Formula & Symmetry & System & Theory & Density of states within about 0.4 eV of the Fermi energy [states/eV per atom] \\
\hline
Cu$_{2}$HfSi$_{2}$ & I4/mmm & Si-site Pb, on 1 of 10 sublattice sites & HSE12s & 0.251 \\